DFT results

| Formula | System | Functional | Remark | Electronic adsorption energy ΔE_ads, exothermic negative [eV] |
|---|---|---|---|---|
| AlMe3 adsorbed on bare α-quartz SiO2(0001), closed by siloxane bridges | coverage 0.70 per nm², intact | HSE06-D3//r²SCAN+rVV10 | not checked against measurements; counts from the monomer, though the vapour can be largely dimers | -0.62 |
| Mo(CO)6/Si(100)-(2×1)-Cl (one Cl bonded to each dimer atom) | coverage 0.85 per nm², intact | rev-vdW-DF2//r²SCAN+rVV10 | not checked against measurements | -0.27 |